DFT results

* initially bare Ge(100), with buckled dimers (p(2×2)), after adsorbing 6.3 N per nm², 1.28 nm² cell: r²SCAN+rVV10 (remark: a rebuilt layer, which a real surface needn't reach; from a provisional projection) average ICOHP(N–Ge) (added N bound to 3 Ge, one or more of which sit over 0.6 Å above it) -6.86 eV, average ICOBI(N–Ge) (added N bound to 3 Ge, one or more of which sit over 0.6 Å above it) 0.88